At the r²SCAN+U level, NaNi2SbO6 (No. 146) shows a maximum local magnetic moment of 1.64 Bohr magnetons, a saturation magnetisation μ_0M_s of 0.22 T and an energy of the lowest non-ferromagnetic order relative to the ferromagnetic state of 6 meV per magnetic atom.
At the r²SCAN+rVV10 level, RbAuS3 (C2/c) shows a theoretical density of 4.73 g/cm3 and an energy of cohesion of 3.28 eV/atom.
According to DFT-PBE, TaVO4 (No. 109) has an E_f of -2.6 eV/atom.
According to r²SCAN+rVV10, CsSbTeO6 (No. 74) has a magnetic moment of 0.0 μB/atom.
According to DFT (r2SCAN), BaPt3Ga4 (P4/mmm) (no spin) has a theoretical density of 10.46 g/cm3, an energy of cohesion of 4.57 eV/atom and a density of states at the Fermi energy of 0.43 per eV per atom.
According to r²SCAN+rVV10, Mn5Br6Cl6 (No. 1) has a magnetic moment of 1.4 μB/atom.
According to r²SCAN+rVV10, WMoCl6 (No. 15) has a maximum local magnetic moment of 1.57 Bohr magnetons and a saturation magnetisation μ_0M_s of 0.00 T.
At the PBEsol+DMFT at 600 K level, SrCoGe2O6 (No. 146) (double counting: following, kelvin: 600) shows a spectral weight on magnetic ions normalised to the total at the poorer edge of the DMFT energy gap, assigned 0 if there is no gap or a broad band sets it of 0.0 % and a mean persistent Co moment (DMFT) of 2.9 Bohr magnetons.
At the r²SCAN+rVV10 level, CaHgO2 (No. 166) shows a theoretical density of 6.68 g/cm3 and an energy of cohesion of 4.12 eV/atom.
At the DFT (r2SCAN) level, InAlN2 (No. 33) shows a magnetic moment of 0.0 μB/atom.
At the r²SCAN+U level, K3W4O13 (No. 139) shows an E_f of -2.2 eV/atom.
At the r²SCANh level, Sr3CaTa2O9 (P-3m1) shows a computed smallest direct band-gap energy E_g,dir of 4.91 eV, a computed SOC-corrected band gap of 4.68 eV, a theoretical density of 6.42 g/cm3 and an energy relative to the most stable decomposition products of 53 meV/atom.
According to DFT-PBE, HfPt3 (No. 194) has a theoretical density of 19.28 g/cm3, an energy relative to the most stable decomposition products of 31 meV/atom, an energy of cohesion of 6.80 eV/atom and a density of states at the Fermi energy of 0.17 per eV per atom.
At the DFT (r2SCAN) level, Ti2FeB2 (Cmmm) shows a theoretical density of 5.52 g/cm3, an energy relative to the most stable decomposition products of 34 meV/atom, an energy of cohesion of 6.01 eV/atom and a density of states at the Fermi energy of 0.43 per eV per atom.
At the DFT (r2SCAN) level, VNiH3 (No. 63) (spin-unpolarized) shows a computed energy band gap of 0.0 eV.
At the DFT (r2SCAN) level, BaBi2O2F4 (No. 139) shows a cell volume per atom of 16 Å3/atom.
According to DFT (r2SCAN), Zn2GaPN4 (I-4) has a computed smallest direct band-gap energy E_g,dir of 3.39 eV.
According to DFT (r2SCAN), Ba3CoFeO7 (No. 107) has a theoretical density of 6.39 g/cm3, an energy relative to the most stable decomposition products of 80 meV/atom, an energy of cohesion of 5.14 eV/atom and a density of states at the Fermi energy of 0.13 per eV per atom.
According to DFT-PBE, EuGe (No. 14) has a maximum local magnetic moment of 6.79 Bohr magnetons, a saturation magnetisation μ_0M_s of 1.57 T, an absolute DOS spin polarization at E_F of 96 % and an energy of the lowest non-ferromagnetic order relative to the ferromagnetic state of 9 meV per magnetic atom.
According to DFT (r2SCAN), BaAc2P2 (P4/nmm) has an energy relative to the most stable decomposition products of 5 meV/atom and a density of states at the Fermi energy of 0.30 per eV per atom.
According to DFT (r2SCAN), Zn3In2S6 (No. 156) has an electronic contribution to the dielectric constant from r2SCAN of 7.30.
According to DFT (r2SCAN), TaO(AsO4) (No. 5) has a theoretical density of 6.42 g/cm3, an energy relative to the most stable decomposition products of 13 meV/atom and an energy of cohesion of 5.78 eV/atom.
At the DFT (r2SCAN) level, Sc2Ti2MnPt5 (No. 63) shows an E_f of -1.0 eV/atom.
At the DFT (r2SCAN) level, EuPtIn (Pnma) shows an E_f of -1.0 eV/atom.